rhombohedral Cd2Hg2ZnS5 [R3m, No. 160] ((0001) biaxial strain, ε = +1.5%) was studied in PET-OMAD-S (machine-learned potential), where its volume equals 24.2 Å³/atom. Within r2SCAN, rhombohedral ordered PbS0.8Te0.2 [R-3m, No. 166] ((11-20) biaxial strain, ε = +2%) is found to have a volume of 28.9 Å³/atom.